Calculated properties

| formula | symmetry | case | method | energy of formation [eV/atom] | measured |
|---|---|---|---|---|---|
| ordered Ta0.5Nb0.5N | No. 187 | - | r²SCAN | -1.28 | - |
| PdBa2H4 | No. 14 | - | r2SCAN+rVV10 | -0.63 | - |
| SrLi2O2 | No. 164 | - | r²SCAN | -2.31 | - |
| ordered Hf0.125Ti0.875N | No. 225 | - | r²SCAN | -1.93 | - |
| Cu7V6Li | No. 12 | - | r²SCAN | 0.03 | - |
| AlSbO4 | No. 14 | - | PBE0 | -2.15 | - |
| ZrThSc3CN4 | No. 11 | - | r²SCAN | -1.76 | - |
| Ga2Zn13O16 | No. 166 | - | r²SCAN | -1.60 | - |
| SnPd2Lu | No. 225 | - | r²SCAN | -0.89 | - |
| ZnCd2Te2Se | No. 36 | - | r2SCAN+rVV10 | -0.59 | - |
| BaAl2C2 | Amm2 | - | r²SCAN | -0.17 | - |
| AlCuP4 | No. 76 | - | r²SCAN | -0.34 | - |
| BaCN2 | No. 166 | - | r2SCAN+rVV10 | -0.95 | BaCN2 (phase not stated): formation enthalpy = -63.6 kcal/mol, or -0.689 eV/atom (298 K) |
| ZrInTe | No. 129 | - | r2SCAN+rVV10 | -0.72 | - |
| TiRaO3 | No. 194 | - | r2SCAN+rVV10 | -3.38 | - |
| rocksaline MoMgN2 | - | - | HSEsol | -1.06 | - |
| TeO2 | No. 62 | - | r²SCAN | -1.02 | TeO2 (P41212): formation enthalpy = -322.6 kJ/mol (298 K) |
| GaCa4LiAs2Te3 | No. 10 | - | r2SCAN+rVV10 | -1.46 | - |
| Ti3O5 | C2/m | - | r²SCAN | -3.23 | formation enthalpy = -2459.4 kJ/mol (298 K) |
| orthorhombic CeBaO3 | No. 62 | - | r2SCAN+U | -3.52 | formation enthalpy = -1688.6 kJ/mol (perovskite, powder, 298 K, solution calorimetry) |
| AuSi7P16O56 | No. 2 | - | r²SCAN | -2.36 | - |
| Mn2Rh3AgIn2 | Pmmn | - | r²SCAN | -0.39 | - |
| Ga2Na2SiSe6 | No. 140 | - | r2SCAN+rVV10 | -0.88 | - |
| Ag5Mg3 | No. 115 | without spin polarization | r²SCAN | -0.15 | - |
| GaIn2Zr4N2 | No. 156 | - | r²SCAN | -1.09 | - |
| Cr3Bi2O12 | No. 15 | - | r2SCAN+rVV10 | -1.66 | - |
| CaBe8C3N2 | P-3m1 | - | r²SCAN | -0.61 | - |
| Bi8Ga14TiRuO36 | P1 | - | r2SCANh | -1.85 | - |
| Y5GaTe5 | C2/m | - | r2SCAN+rVV10 | -1.50 | - |
| Al2Cu2Si5Se6S4 | No. 5 | - | r2SCAN+rVV10 | -0.61 | - |
| ZnMgBa4Te2O12 | No. 166 | - | r2SCAN+rVV10 | -2.45 | - |
| Zr2GeO6 | No. 150 | - | r²SCAN | -3.06 | - |